compound & case & functional & remark & H dissociation energy to interstitial H 5.3 Å into a-In$_{3}$GaZn$_{2}$O$_{8}$, E$_{F}$ at the VBM of a-In$_{3}$GaZn$_{2}$O$_{8}$ [eV] & binding energy versus interstitial H 5.3 Å into amorphous In$_{3}$GaZn$_{2}$O$_{8}$, positive if bound, E$_{F}$ at the center of the a-In$_{3}$GaZn$_{2}$O$_{8}$ band gap [eV] \\
\hline
O-site N with added H close to the a-Al$_{2}$O$_{3}$/a-In$_{3}$GaZn$_{2}$O$_{8}$ interface & 6.9 Å into the a-In$_{3}$GaZn$_{2}$O$_{8}$ from interface 1 & DFT (r2SCAN) & one site in one model; includes a wider rearrangement of the stack; an unsure charge correction; its depth differs with its charge; not checked against measurements & -0.25 & -0.25 \\